Relaxed structures from a DFT study of these cases:
- a 2-atom Mg cluster on bare InP(110)
- a single Mg adatom on bare InP(110)
- a 3-atom Mg cluster on bare InP(110)
- a 4-atom Mg cluster on bare InP(110)
- a 5-atom Mg cluster on bare InP(110)
- a 6-atom Mg cluster on bare InP(110)

They can include metastable forms and reference structures, such as a clean host or a free molecule. Learned potentials proposed many of the starting structures, and made any amorphous part.

A slab (In30Mg3P30), relaxed in r2SCAN+rVV10 with the first 24 atoms held:
63
Lattice="12.4857 0 0 0 11.7716 0 0 0 27.3" pbc="T T F"
P 2.081 1.657 2.001
P 6.243 1.657 2.001
P 10.405 1.657 2.001
P 2.081 7.543 2.001
P 6.243 7.543 2.001
P 10.405 7.543 2.001
In 0 0.414 2.651
In 4.162 0.414 2.651
In 8.324 0.414 2.651
In 0 6.3 2.651
In 4.162 6.3 2.651
In 8.324 6.3 2.651
In 2.081 2.927 4.232
In 6.243 2.927 4.232
In 10.405 2.927 4.232
In 2.081 8.813 4.232
In 6.243 8.813 4.232
In 10.405 8.813 4.232
P 0 4.406 4.312
P 4.162 4.406 4.312
P 8.324 4.406 4.312
P 0 10.292 4.312
P 4.162 10.292 4.312
P 8.324 10.292 4.312
P 10.385 7.206 6.221
In 0.004 0.042 6.412
In 4.176 0.017 6.413
In 8.315 0.008 6.428
P 2.095 1.526 6.405
P 6.249 1.532 6.416
P 10.39 1.508 6.381
In 0.054 5.846 6.383
In 4.176 5.879 6.411
P 2.091 7.386 6.384
P 6.237 7.4 6.404
In 8.24 5.804 6.452
In 10.392 8.707 8.164
P 12.426 4.33 8.436
In 2.046 8.905 8.442
P 4.168 4.419 8.51
P 4.181 10.32 8.52
P 8.36 10.325 8.514
P 12.412 10.358 8.495
In 2.065 2.906 8.589
In 6.321 2.924 8.604
In 10.302 2.859 8.562
P 8.342 4.502 8.624
In 6.307 8.801 8.568
In 12.474 6.252 9.976
In 4.313 6.326 10.143
In 4.147 0.472 10.188
Mg 10.279 10.628 10.247
P 10.443 1.397 10.618
P 10.541 7.769 10.621
In 8.321 6.102 10.747
P 2.057 7.488 10.663
P 6.173 1.739 10.846
In 0.266 0.151 10.936
P 2.147 1.787 10.863
P 6.253 7.681 10.868
In 7.812 11.605 11.101
Mg 0.239 9.118 11.394
Mg 10.042 0.652 12.966

A slab (In30Mg3P30), relaxed in PBEsol with the first 24 atoms held:
63
Lattice="12.4857 0 0 0 11.7716 0 0 0 27.3" pbc="T T F"
P 2.081 1.657 2.001
P 6.243 1.657 2.001
P 10.405 1.657 2.001
P 2.081 7.543 2.001
P 6.243 7.543 2.001
P 10.405 7.543 2.001
In 0 0.414 2.651
In 4.162 0.414 2.651
In 8.324 0.414 2.651
In 0 6.3 2.651
In 4.162 6.3 2.651
In 8.324 6.3 2.651
In 2.081 2.927 4.232
In 6.243 2.927 4.232
In 10.405 2.927 4.232
In 2.081 8.813 4.232
In 6.243 8.813 4.232
In 10.405 8.813 4.232
P 0 4.406 4.312
P 4.162 4.406 4.312
P 8.324 4.406 4.312
P 0 10.292 4.312
P 4.162 10.292 4.312
P 8.324 10.292 4.312
In 0.027 0.012 6.371
In 8.298 0.012 6.371
P 2.108 1.482 6.368
P 6.217 1.482 6.368
P 10.405 1.472 6.352
In 0.03 5.937 6.372
In 4.162 5.889 6.396
In 8.294 5.937 6.372
P 2.106 7.419 6.403
P 6.218 7.418 6.403
P 10.405 7.38 6.364
In 4.162 11.7 6.468
In 10.405 3.023 8.361
P 0.034 4.457 8.44
P 8.291 4.457 8.44
P 0.024 10.215 8.399
P 8.301 10.216 8.399
In 2.09 2.896 8.491
In 6.235 2.897 8.491
P 4.162 4.393 8.487
In 10.405 8.766 8.501
In 2.213 8.839 8.567
In 6.112 8.838 8.566
P 4.163 10.474 8.671
In 0.079 0.326 9.993
In 8.244 0.326 9.993
In 4.163 6.303 10.145
In 0.073 6.158 10.412
In 8.254 6.157 10.413
P 10.405 1.61 10.593
P 10.406 7.569 10.722
P 1.939 1.743 10.783
P 6.385 1.744 10.783
P 2.112 7.57 10.794
P 6.214 7.57 10.794
Mg 8.353 3.294 11.2
Mg 12.459 3.294 11.2
In 4.163 11.629 11.271
Mg 10.406 5.365 12.141

A slab (In30Mg3P30), relaxed in rev-vdW-DF2 with the first 24 atoms held:
63
Lattice="12.4857 0 0 0 11.7716 0 0 0 27.3" pbc="T T F"
P 2.081 1.657 2.001
P 6.243 1.657 2.001
P 10.405 1.657 2.001
P 2.081 7.543 2.001
P 6.243 7.543 2.001
P 10.405 7.543 2.001
In 0 0.414 2.651
In 4.162 0.414 2.651
In 8.324 0.414 2.651
In 0 6.3 2.651
In 4.162 6.3 2.651
In 8.324 6.3 2.651
In 2.081 2.927 4.232
In 6.243 2.927 4.232
In 10.405 2.927 4.232
In 2.081 8.813 4.232
In 6.243 8.813 4.232
In 10.405 8.813 4.232
P 0 4.406 4.312
P 4.162 4.406 4.312
P 8.324 4.406 4.312
P 0 10.292 4.312
P 4.162 10.292 4.312
P 8.324 10.292 4.312
In 0.025 0.004 6.409
In 8.299 0.005 6.409
P 2.108 1.492 6.405
P 6.216 1.493 6.406
P 10.405 1.484 6.388
In 0.031 5.914 6.418
In 4.162 5.873 6.436
In 8.293 5.914 6.417
P 2.106 7.421 6.435
P 6.218 7.421 6.435
P 10.405 7.377 6.398
In 4.162 11.688 6.507
In 10.405 3.011 8.44
P 0.037 4.462 8.528
P 8.288 4.462 8.528
P 0.02 10.212 8.46
P 8.302 10.213 8.46
In 2.091 2.876 8.575
In 6.233 2.877 8.575
P 4.162 4.401 8.568
In 10.404 8.735 8.577
In 2.219 8.827 8.63
In 6.105 8.826 8.629
P 4.162 10.49 8.746
In 0.09 0.287 10.127
In 8.232 0.288 10.129
In 4.162 6.292 10.289
In 0.075 6.152 10.54
In 8.251 6.152 10.54
P 10.404 1.616 10.709
P 1.958 1.74 10.905
P 6.365 1.741 10.906
P 2.108 7.605 10.916
P 6.216 7.604 10.915
P 10.405 7.594 10.854
Mg 8.34 3.277 11.372
Mg 12.469 3.277 11.373
In 4.16 11.525 11.451
Mg 10.406 5.367 12.303

A slab (In30Mg3P30), relaxed in PBEsol with the first 24 atoms held:
63
Lattice="12.4857 0 0 0 11.7716 0 0 0 27.3" pbc="T T F"
P 2.081 1.657 2.001
P 6.243 1.657 2.001
P 10.405 1.657 2.001
P 2.081 7.543 2.001
P 6.243 7.543 2.001
P 10.405 7.543 2.001
In 0 0.414 2.651
In 4.162 0.414 2.651
In 8.324 0.414 2.651
In 0 6.3 2.651
In 4.162 6.3 2.651
In 8.324 6.3 2.651
In 2.081 2.927 4.232
In 6.243 2.927 4.232
In 10.405 2.927 4.232
In 2.081 8.813 4.232
In 6.243 8.813 4.232
In 10.405 8.813 4.232
P 0 4.406 4.312
P 4.162 4.406 4.312
P 8.324 4.406 4.312
P 0 10.292 4.312
P 4.162 10.292 4.312
P 8.324 10.292 4.312
P 10.383 7.192 6.203
In 4.174 0.026 6.401
In 8.318 0.018 6.415
In 0.011 0.052 6.399
P 2.098 1.537 6.402
P 6.249 1.534 6.411
P 10.394 1.512 6.376
In 0.058 5.845 6.382
In 4.175 5.884 6.402
P 2.09 7.386 6.377
P 6.237 7.397 6.392
In 8.235 5.798 6.45
In 10.4 8.692 8.143
P 12.424 4.332 8.436
In 2.047 8.896 8.438
P 4.175 4.427 8.501
In 6.309 8.796 8.545
P 4.183 10.309 8.491
P 8.36 10.319 8.489
P 12.42 10.362 8.477
In 2.072 2.923 8.581
In 6.317 2.926 8.594
In 10.3 2.861 8.555
P 8.338 4.501 8.622
In 12.48 6.278 9.952
In 4.149 0.457 10.142
In 4.322 6.358 10.106
Mg 10.306 10.622 10.187
P 10.418 1.395 10.614
P 10.547 7.79 10.605
In 8.328 6.137 10.711
P 2.064 7.497 10.659
P 6.166 1.728 10.833
P 2.171 1.791 10.85
In 0.261 0.191 10.889
P 6.256 7.708 10.853
In 7.832 11.614 11.014
Mg 0.248 9.161 11.343
Mg 10.101 0.381 12.905

A slab (In30Mg4P30), relaxed in r2SCAN+rVV10 with the first 24 atoms held:
64
Lattice="12.4857 0 0 0 11.7716 0 0 0 27.3" pbc="T T F"
P 2.081 1.657 2.001
P 6.243 1.657 2.001
P 10.405 1.657 2.001
P 2.081 7.543 2.001
P 6.243 7.543 2.001
P 10.405 7.543 2.001
In 0 0.414 2.651
In 4.162 0.414 2.651
In 8.324 0.414 2.651
In 0 6.3 2.651
In 4.162 6.3 2.651
In 8.324 6.3 2.651
In 2.081 2.927 4.232
In 6.243 2.927 4.232
In 10.405 2.927 4.232
In 2.081 8.813 4.232
In 6.243 8.813 4.232
In 10.405 8.813 4.232
P 0 4.406 4.312
P 4.162 4.406 4.312
P 8.324 4.406 4.312
P 0 10.292 4.312
P 4.162 10.292 4.312
P 8.324 10.292 4.312
In 0.002 0.031 6.399
In 4.19 0.014 6.416
P 2.102 1.502 6.364
P 6.265 1.52 6.41
P 10.398 1.511 6.39
In 8.301 5.847 6.427
In 4.196 5.891 6.381
In 12.458 5.905 6.362
P 2.085 7.348 6.356
P 6.26 7.402 6.405
P 10.371 7.378 6.391
In 8.328 11.766 6.419
P 12.466 4.336 8.383
In 2.094 8.899 8.373
In 2.096 2.906 8.504
P 4.188 4.384 8.454
P 8.317 4.367 8.535
In 6.223 8.89 8.513
In 10.454 8.901 8.451
P 8.336 10.327 8.546
P 0.026 10.37 8.477
P 4.158 10.36 8.506
In 10.401 2.811 8.619
In 6.207 2.802 8.663
In 12.482 6.174 10.014
In 4.294 6.272 10.066
In 8.272 6.292 10.143
In 8.285 0.458 10.274
P 2.033 1.532 10.578
P 2.098 7.467 10.604
P 10.484 7.513 10.71
In 12.425 11.705 10.737
P 10.434 1.6 10.829
P 6.256 7.625 10.81
In 4.079 11.689 10.772
P 6.116 1.532 10.874
Mg 12.21 9.055 11.934
Mg 2.805 9.469 12.131
Mg 1.557 1.492 12.995
Mg 1.023 10.7 14.138

A slab (In30Mg4P30), relaxed in r2SCAN+rVV10 with the first 24 atoms held:
64
Lattice="12.4857 0 0 0 11.7716 0 0 0 27.3" pbc="T T F"
P 2.081 1.657 2.001
P 6.243 1.657 2.001
P 10.405 1.657 2.001
P 2.081 7.543 2.001
P 6.243 7.543 2.001
P 10.405 7.543 2.001
In 0 0.414 2.651
In 4.162 0.414 2.651
In 8.324 0.414 2.651
In 0 6.3 2.651
In 4.162 6.3 2.651
In 8.324 6.3 2.651
In 2.081 2.927 4.232
In 6.243 2.927 4.232
In 10.405 2.927 4.232
In 2.081 8.813 4.232
In 6.243 8.813 4.232
In 10.405 8.813 4.232
P 0 4.406 4.312
P 4.162 4.406 4.312
P 8.324 4.406 4.312
P 0 10.292 4.312
P 4.162 10.292 4.312
P 8.324 10.292 4.312
P 10.399 7.304 6.308
In 0.012 0.018 6.398
P 2.092 1.5 6.384
P 6.24 1.478 6.37
P 10.409 1.491 6.358
In 4.182 5.847 6.442
In 0.053 5.902 6.384
In 8.265 5.881 6.402
P 2.129 7.4 6.406
P 6.22 7.418 6.413
In 4.163 11.76 6.416
In 8.326 11.769 6.417
In 10.316 3.007 8.398
In 10.364 8.731 8.382
P 12.44 10.259 8.408
In 2.024 2.907 8.519
In 6.314 2.888 8.494
P 12.463 4.428 8.478
P 8.271 4.509 8.514
In 2.091 8.871 8.53
P 4.21 10.34 8.549
P 8.384 10.328 8.503
P 4.164 4.349 8.564
In 6.332 8.799 8.6
In 0.066 6.343 10.113
In 4.198 6.339 10.154
In 4.183 0.421 10.283
P 10.303 7.337 10.578
P 1.894 1.453 10.666
P 6.419 1.512 10.739
P 10.381 1.88 10.693
In 12.39 11.429 10.684
P 2.099 7.595 10.783
P 6.229 7.612 10.832
In 8.455 11.617 10.764
In 8.114 5.87 10.868
Mg 8.29 3.189 11.387
Mg 10.357 9.539 11.673
Mg 0.019 2.315 12.159
Mg 10.495 0.452 13.014

A slab (In30Mg4P30), relaxed in r2SCAN+rVV10 with the first 24 atoms held:
64
Lattice="12.4857 0 0 0 11.7716 0 0 0 27.3" pbc="T T F"
P 2.081 1.657 2.001
P 6.243 1.657 2.001
P 10.405 1.657 2.001
P 2.081 7.543 2.001
P 6.243 7.543 2.001
P 10.405 7.543 2.001
In 0 0.414 2.651
In 4.162 0.414 2.651
In 8.324 0.414 2.651
In 0 6.3 2.651
In 4.162 6.3 2.651
In 8.324 6.3 2.651
In 2.081 2.927 4.232
In 6.243 2.927 4.232
In 10.405 2.927 4.232
In 2.081 8.813 4.232
In 6.243 8.813 4.232
In 10.405 8.813 4.232
P 0 4.406 4.312
P 4.162 4.406 4.312
P 8.324 4.406 4.312
P 0 10.292 4.312
P 4.162 10.292 4.312
P 8.324 10.292 4.312
P 6.254 7.308 6.313
In 4.15 0.023 6.397
P 2.072 1.514 6.408
P 6.244 1.491 6.356
P 10.41 1.477 6.37
In 12.479 5.849 6.435
In 4.115 5.905 6.38
In 8.389 5.885 6.397
P 2.043 7.401 6.403
P 10.438 7.406 6.399
In 0.004 11.763 6.411
In 8.324 11.762 6.432
In 6.322 3.048 8.366
In 6.276 8.729 8.393
P 4.199 10.265 8.406
In 2.125 2.943 8.543
In 10.341 2.883 8.496
P 4.177 4.447 8.482
P 8.385 4.522 8.515
In 2.073 8.863 8.533
P 8.287 10.286 8.504
P 12.429 10.307 8.517
P 12.474 4.368 8.56
In 10.325 8.757 8.596
In 4.099 6.348 10.133
In 12.46 0.379 10.239
In 12.448 6.342 10.166
P 6.352 1.742 10.531
P 6.336 7.369 10.603
In 4.253 11.552 10.612
P 2.205 1.471 10.691
P 10.272 1.512 10.745
In 8.224 11.666 10.69
P 2.061 7.599 10.791
P 10.417 7.602 10.848
In 8.515 5.873 10.885
Mg 8.329 3.171 11.282
Mg 6.239 9.605 11.651
Mg 6.021 0.619 12.785
Mg 3.441 1.836 12.906

A slab (In30Mg4P30), relaxed in r2SCAN+rVV10 with the first 24 atoms held:
64
Lattice="12.4857 0 0 0 11.7716 0 0 0 27.3" pbc="T T F"
P 2.081 1.657 2.001
P 6.243 1.657 2.001
P 10.405 1.657 2.001
P 2.081 7.543 2.001
P 6.243 7.543 2.001
P 10.405 7.543 2.001
In 0 0.414 2.651
In 4.162 0.414 2.651
In 8.324 0.414 2.651
In 0 6.3 2.651
In 4.162 6.3 2.651
In 8.324 6.3 2.651
In 2.081 2.927 4.232
In 6.243 2.927 4.232
In 10.405 2.927 4.232
In 2.081 8.813 4.232
In 6.243 8.813 4.232
In 10.405 8.813 4.232
P 0 4.406 4.312
P 4.162 4.406 4.312
P 8.324 4.406 4.312
P 0 10.292 4.312
P 4.162 10.292 4.312
P 8.324 10.292 4.312
In 4.183 0.014 6.415
In 12.48 0.031 6.397
P 2.091 1.497 6.359
P 6.254 1.519 6.409
P 10.387 1.507 6.39
In 8.296 5.849 6.425
In 4.191 5.894 6.378
In 12.45 5.911 6.355
P 2.078 7.347 6.355
P 6.253 7.399 6.405
P 10.364 7.378 6.39
In 8.319 11.769 6.417
P 12.466 4.334 8.369
P 4.181 4.379 8.444
In 2.088 8.908 8.362
In 10.449 8.911 8.441
In 2.093 2.902 8.496
P 8.318 4.362 8.527
In 6.215 8.894 8.51
P 8.327 10.326 8.544
P 0.019 10.371 8.475
P 4.151 10.363 8.504
In 10.403 2.809 8.617
In 6.204 2.806 8.66
In 12.48 6.167 9.996
In 4.292 6.266 10.059
In 8.277 6.289 10.135
In 8.287 0.46 10.275
P 2.039 1.53 10.57
P 2.091 7.47 10.594
P 10.492 7.512 10.694
In 12.432 11.698 10.747
P 10.439 1.594 10.828
P 6.254 7.615 10.803
In 4.08 11.681 10.784
P 6.115 1.533 10.867
Mg 12.282 9.005 11.885
Mg 2.849 9.438 12.141
Mg 1.554 1.522 12.977
Mg 1.026 10.711 14.066

A slab (In30Mg4P30), relaxed in r2SCAN+rVV10 with the first 24 atoms held:
64
Lattice="12.4857 0 0 0 11.7716 0 0 0 27.3" pbc="T T F"
P 2.081 1.657 2.001
P 6.243 1.657 2.001
P 10.405 1.657 2.001
P 2.081 7.543 2.001
P 6.243 7.543 2.001
P 10.405 7.543 2.001
In 0 0.414 2.651
In 4.162 0.414 2.651
In 8.324 0.414 2.651
In 0 6.3 2.651
In 4.162 6.3 2.651
In 8.324 6.3 2.651
In 2.081 2.927 4.232
In 6.243 2.927 4.232
In 10.405 2.927 4.232
In 2.081 8.813 4.232
In 6.243 8.813 4.232
In 10.405 8.813 4.232
P 0 4.406 4.312
P 4.162 4.406 4.312
P 8.324 4.406 4.312
P 0 10.292 4.312
P 4.162 10.292 4.312
P 8.324 10.292 4.312
In 4.141 0.036 6.372
In 8.366 0.033 6.392
P 2.057 1.504 6.379
P 6.253 1.472 6.355
P 10.429 1.533 6.411
In 4.124 5.885 6.408
In 8.351 5.891 6.382
P 6.245 7.345 6.355
P 2.045 7.371 6.379
P 10.427 7.379 6.387
In 12.477 11.765 6.402
In -0.001 5.817 6.478
In 6.186 2.914 8.439
P 8.324 4.332 8.427
In 6.268 8.867 8.386
P 4.125 10.246 8.364
In 1.988 2.995 8.464
P 4.139 4.405 8.489
In 10.427 8.802 8.516
P 0.025 10.297 8.508
P 8.353 10.368 8.493
In 10.525 2.979 8.558
In 2.058 8.694 8.576
P 0.009 4.584 8.687
In 8.409 6.197 10.049
In 12.391 0.408 10.187
Mg 4.123 6.186 10.231
In 4.08 0.05 10.361
In 8.423 0.236 10.558
P 2.109 1.582 10.67
P 6.118 1.654 10.682
P 6.28 7.544 10.654
P 10.408 1.756 10.835
P 2.195 7.611 10.839
P 10.294 7.618 10.796
Mg 8.281 9.111 11.19
In 0.094 5.756 11.334
Mg 4.162 9.041 11.297
In 3.996 3.423 11.541
Mg 6.21 11.25 12.161

A slab (In30Mg4P30), relaxed in PBEsol with the first 24 atoms held:
64
Lattice="12.4857 0 0 0 11.7716 0 0 0 27.3" pbc="T T F"
P 2.081 1.657 2.001
P 6.243 1.657 2.001
P 10.405 1.657 2.001
P 2.081 7.543 2.001
P 6.243 7.543 2.001
P 10.405 7.543 2.001
In 0 0.414 2.651
In 4.162 0.414 2.651
In 8.324 0.414 2.651
In 0 6.3 2.651
In 4.162 6.3 2.651
In 8.324 6.3 2.651
In 2.081 2.927 4.232
In 6.243 2.927 4.232
In 10.405 2.927 4.232
In 2.081 8.813 4.232
In 6.243 8.813 4.232
In 10.405 8.813 4.232
P 0 4.406 4.312
P 4.162 4.406 4.312
P 8.324 4.406 4.312
P 0 10.292 4.312
P 4.162 10.292 4.312
P 8.324 10.292 4.312
P 10.404 1.481 6.335
P 10.389 7.301 6.294
In 0.014 0.024 6.382
P 2.09 1.506 6.385
P 6.24 1.476 6.368
In 0.051 5.912 6.373
In 4.178 5.854 6.435
In 8.251 5.892 6.387
P 2.127 7.405 6.399
P 6.212 7.433 6.417
In 4.161 11.768 6.411
In 8.323 11.764 6.42
In 10.301 2.998 8.363
P 12.447 4.422 8.449
In 10.367 8.721 8.365
P 12.439 10.247 8.374
In 2.006 2.912 8.523
In 6.305 2.883 8.493
P 4.154 4.343 8.546
P 8.26 4.509 8.488
In 2.096 8.877 8.519
P 4.211 10.349 8.544
P 8.398 10.336 8.528
In 6.333 8.814 8.607
In 0.071 6.342 10.068
In 4.188 6.341 10.115
In 4.165 0.44 10.273
P 10.299 7.311 10.547
P 10.392 1.892 10.644
In 12.33 11.445 10.625
P 1.855 1.453 10.666
P 6.408 1.534 10.747
In 8.106 5.876 10.793
P 2.094 7.596 10.761
P 6.218 7.6 10.825
In 8.473 11.689 10.759
Mg 8.317 3.209 11.363
Mg 10.341 9.549 11.563
Mg 12.457 2.185 12.232
Mg 10.45 0.418 13.057

A slab (In30Mg4P30), relaxed in rev-vdW-DF2 with the first 24 atoms held:
64
Lattice="12.4857 0 0 0 11.7716 0 0 0 27.3" pbc="T T F"
P 2.081 1.657 2.001
P 6.243 1.657 2.001
P 10.405 1.657 2.001
P 2.081 7.543 2.001
P 6.243 7.543 2.001
P 10.405 7.543 2.001
In 0 0.414 2.651
In 4.162 0.414 2.651
In 8.324 0.414 2.651
In 0 6.3 2.651
In 4.162 6.3 2.651
In 8.324 6.3 2.651
In 2.081 2.927 4.232
In 6.243 2.927 4.232
In 10.405 2.927 4.232
In 2.081 8.813 4.232
In 6.243 8.813 4.232
In 10.405 8.813 4.232
P 0 4.406 4.312
P 4.162 4.406 4.312
P 8.324 4.406 4.312
P 0 10.292 4.312
P 4.162 10.292 4.312
P 8.324 10.292 4.312
P 10.389 7.309 6.334
In 0.009 0.012 6.421
P 2.091 1.511 6.417
P 6.239 1.486 6.403
P 10.402 1.494 6.379
In 0.047 5.897 6.413
In 8.258 5.867 6.436
P 2.127 7.404 6.431
P 6.218 7.431 6.447
In 4.161 11.756 6.448
In 4.181 5.839 6.476
In 8.323 11.755 6.454
In 10.363 8.713 8.443
P 12.44 10.254 8.446
In 10.298 2.969 8.468
P 12.445 4.418 8.52
In 2.016 2.901 8.585
In 6.32 2.869 8.567
P 4.165 4.349 8.624
P 8.268 4.522 8.586
In 2.091 8.855 8.585
P 4.212 10.345 8.607
P 8.393 10.343 8.588
In 6.337 8.791 8.671
In 0.068 6.312 10.201
In 4.187 6.333 10.256
In 4.179 0.398 10.411
P 10.29 7.318 10.664
P 1.867 1.458 10.77
P 10.394 1.905 10.806
In 12.374 11.385 10.763
P 6.431 1.52 10.854
P 2.084 7.619 10.89
P 6.216 7.642 10.95
In 8.469 11.601 10.903
In 8.086 5.865 10.958
Mg 8.301 3.195 11.545
Mg 10.385 9.513 11.785
Mg 12.48 2.242 12.31
Mg 10.489 0.434 13.236

A slab (In30Mg4P30), relaxed in PBEsol with the first 24 atoms held:
64
Lattice="12.4857 0 0 0 11.7716 0 0 0 27.3" pbc="T T F"
P 2.081 1.657 2.001
P 6.243 1.657 2.001
P 10.405 1.657 2.001
P 2.081 7.543 2.001
P 6.243 7.543 2.001
P 10.405 7.543 2.001
In 0 0.414 2.651
In 4.162 0.414 2.651
In 8.324 0.414 2.651
In 0 6.3 2.651
In 4.162 6.3 2.651
In 8.324 6.3 2.651
In 2.081 2.927 4.232
In 6.243 2.927 4.232
In 10.405 2.927 4.232
In 2.081 8.813 4.232
In 6.243 8.813 4.232
In 10.405 8.813 4.232
P 0 4.406 4.312
P 4.162 4.406 4.312
P 8.324 4.406 4.312
P 0 10.292 4.312
P 4.162 10.292 4.312
P 8.324 10.292 4.312
P 2.083 7.349 6.349
In 4.187 0.022 6.401
In 8.325 0.001 6.409
In 12.483 0.035 6.388
P 2.097 1.501 6.356
P 6.262 1.522 6.404
P 10.394 1.513 6.387
In 4.197 5.902 6.371
In 8.301 5.854 6.42
In 12.453 5.916 6.35
P 6.261 7.406 6.397
P 10.367 7.384 6.384
P 12.463 4.326 8.355
P 4.193 4.384 8.433
In 2.086 8.902 8.361
In 10.451 8.905 8.44
In 2.1 2.918 8.483
P 8.321 4.368 8.521
In 6.218 8.897 8.494
P 8.332 10.329 8.529
P 0.022 10.375 8.466
P 4.152 10.364 8.487
In 6.217 2.813 8.647
In 10.401 2.809 8.614
In 12.458 6.182 9.963
In 4.285 6.29 10.025
In 8.257 6.317 10.104
In 8.298 0.467 10.239
P 2.038 1.529 10.553
P 2.077 7.469 10.582
P 10.474 7.523 10.686
In 4.099 11.728 10.713
In 12.439 11.706 10.713
P 10.45 1.591 10.826
P 6.235 7.647 10.79
P 6.135 1.547 10.861
Mg 12.313 9.021 11.816
Mg 2.895 9.477 12.063
Mg 1.552 1.467 12.971
Mg 1.066 10.646 14.041

A slab (In30Mg4P30), relaxed in rev-vdW-DF2 with the first 24 atoms held:
64
Lattice="12.4857 0 0 0 11.7716 0 0 0 27.3" pbc="T T F"
P 2.081 1.657 2.001
P 6.243 1.657 2.001
P 10.405 1.657 2.001
P 2.081 7.543 2.001
P 6.243 7.543 2.001
P 10.405 7.543 2.001
In 0 0.414 2.651
In 4.162 0.414 2.651
In 8.324 0.414 2.651
In 0 6.3 2.651
In 4.162 6.3 2.651
In 8.324 6.3 2.651
In 2.081 2.927 4.232
In 6.243 2.927 4.232
In 10.405 2.927 4.232
In 2.081 8.813 4.232
In 6.243 8.813 4.232
In 10.405 8.813 4.232
P 0 4.406 4.312
P 4.162 4.406 4.312
P 8.324 4.406 4.312
P 0 10.292 4.312
P 4.162 10.292 4.312
P 8.324 10.292 4.312
In 4.184 0.003 6.443
In 12.483 0.023 6.421
P 2.098 1.507 6.393
P 6.259 1.526 6.439
P 10.389 1.515 6.42
In 4.195 5.888 6.412
In 12.458 5.905 6.39
P 2.085 7.363 6.389
P 6.259 7.413 6.436
P 10.371 7.393 6.422
In 8.304 5.846 6.457
In 8.321 11.755 6.452
P 12.474 4.315 8.414
In 2.089 8.896 8.443
P 4.178 4.375 8.499
In 10.455 8.889 8.524
P 0.021 10.387 8.535
In 2.098 2.856 8.59
P 8.321 4.374 8.586
In 6.211 8.883 8.575
P 8.331 10.335 8.615
P 4.154 10.385 8.576
In 6.216 2.8 8.716
In 10.402 2.794 8.677
In 12.444 6.128 10.097
In 4.275 6.244 10.166
In 8.259 6.287 10.252
In 8.299 0.462 10.384
P 2.046 1.533 10.734
P 2.062 7.473 10.708
P 10.487 7.531 10.826
In 12.429 11.705 10.815
P 10.458 1.633 10.945
P 6.225 7.646 10.922
In 4.124 11.7 10.873
P 6.13 1.589 10.984
Mg 12.374 9.047 11.951
Mg 3.044 9.401 12.258
Mg 1.436 1.68 13.169
Mg 1.214 10.73 14.194

A slab (In30Mg5P30), relaxed in r2SCAN+rVV10 with the first 24 atoms held:
65
Lattice="12.4857 0 0 0 11.7716 0 0 0 27.3" pbc="T T F"
P 2.081 1.657 2.001
P 6.243 1.657 2.001
P 10.405 1.657 2.001
P 2.081 7.543 2.001
P 6.243 7.543 2.001
P 10.405 7.543 2.001
In 0 0.414 2.651
In 4.162 0.414 2.651
In 8.324 0.414 2.651
In 0 6.3 2.651
In 4.162 6.3 2.651
In 8.324 6.3 2.651
In 2.081 2.927 4.232
In 6.243 2.927 4.232
In 10.405 2.927 4.232
In 2.081 8.813 4.232
In 6.243 8.813 4.232
In 10.405 8.813 4.232
P 0 4.406 4.312
P 4.162 4.406 4.312
P 8.324 4.406 4.312
P 0 10.292 4.312
P 4.162 10.292 4.312
P 8.324 10.292 4.312
P 2.101 7.346 6.348
P 6.233 7.345 6.348
P 10.41 7.333 6.305
In 0.064 0.042 6.391
In 8.27 0.041 6.393
P 2.126 1.542 6.422
P 6.209 1.54 6.42
P 10.411 1.452 6.356
In 4.166 5.825 6.44
In 0.02 5.859 6.433
In 8.312 5.857 6.434
In 4.167 11.752 6.433
In 10.41 8.956 8.225
In 10.411 2.905 8.439
In 2.054 8.78 8.431
In 6.274 8.779 8.434
P 8.356 4.427 8.511
P 12.456 4.442 8.519
P 4.163 10.255 8.541
P 0.034 10.392 8.513
P 8.296 10.382 8.509
In 2.002 2.897 8.633
In 6.321 2.895 8.633
P 4.161 4.391 8.577
In 4.165 0.412 10.219
In 4.162 6.323 10.2
P 10.408 7.711 10.444
P 10.407 1.651 10.69
P 1.948 7.411 10.685
P 6.373 7.416 10.692
In 0.01 0.137 10.763
In 8.319 0.135 10.76
In 8.378 5.691 10.81
In 12.428 5.693 10.821
P 2.072 1.631 10.857
P 6.258 1.634 10.86
Mg 0.073 9.045 10.979
Mg 8.255 9.043 10.988
Mg 10.401 3.909 11.805
Mg 10.407 10.398 12.496
Mg 10.399 7.324 13.046

A slab (In30Mg5P30), relaxed in r2SCAN+rVV10 with the first 24 atoms held:
65
Lattice="12.4857 0 0 0 11.7716 0 0 0 27.3" pbc="T T F"
P 2.081 1.657 2.001
P 6.243 1.657 2.001
P 10.405 1.657 2.001
P 2.081 7.543 2.001
P 6.243 7.543 2.001
P 10.405 7.543 2.001
In 0 0.414 2.651
In 4.162 0.414 2.651
In 8.324 0.414 2.651
In 0 6.3 2.651
In 4.162 6.3 2.651
In 8.324 6.3 2.651
In 2.081 2.927 4.232
In 6.243 2.927 4.232
In 10.405 2.927 4.232
In 2.081 8.813 4.232
In 6.243 8.813 4.232
In 10.405 8.813 4.232
P 0 4.406 4.312
P 4.162 4.406 4.312
P 8.324 4.406 4.312
P 0 10.292 4.312
P 4.162 10.292 4.312
P 8.324 10.292 4.312
P 2.099 1.443 6.34
P 10.408 1.444 6.308
P 10.415 7.337 6.345
P 6.23 1.47 6.361
In 0.067 5.929 6.39
In 4.168 5.869 6.435
In 8.268 5.932 6.384
P 2.123 7.434 6.429
P 6.208 7.429 6.412
In 0.01 11.735 6.439
In 4.174 11.708 6.44
In 8.303 11.751 6.424
In 10.393 3.077 8.218
In 2.083 2.892 8.404
In 6.321 2.928 8.441
In 10.397 8.76 8.441
P 4.179 4.37 8.541
P 0.044 4.494 8.506
P 8.316 4.518 8.474
P 8.348 10.297 8.492
P 12.427 10.327 8.543
In 6.32 8.749 8.642
In 1.983 8.782 8.648
P 4.159 10.251 8.569
In 4.152 0.394 10.194
In 4.151 6.3 10.223
P 10.374 1.974 10.504
P 6.365 1.504 10.64
P 1.959 1.512 10.672
In 8.3 5.895 10.745
P 10.355 7.493 10.68
In 8.392 11.599 10.747
In 12.463 6.026 10.792
In 12.367 11.652 10.803
Mg 0.141 3.178 10.868
P 2.054 7.51 10.867
P 6.272 7.473 10.858
Mg 8.114 3.051 11.493
Mg 10.377 9.748 11.768
Mg 10.462 4.282 12.434
Mg 10.324 1.115 12.954
